{"formula": "(2×1) Si(100) with H on every dimer atom, one each, plus 0.8 adsorbed HCl per nm²", "case": "1.18 nm² cell", "xc": "RPBE//r2SCAN+rVV10", "remark": "a rebuilt layer, which a real surface needn't reach; r2SCAN+rVV10 missed its lab check on level shifts", "change in the vacuum level from the unmodified surface, with potentials aligned deep in the slab [eV]": 0.20}
{"formula": "initially clean amorphous InGaZnO₄ with 0.9 O atoms per nm² each replaced by 2 Cl", "case": "1.16 nm² cell", "xc": "RPBE//r2SCAN+rVV10", "remark": "one patch of a glass that a learned potential made", "change in the vacuum level from the unmodified surface, with potentials aligned deep in the slab [eV]": 0.22}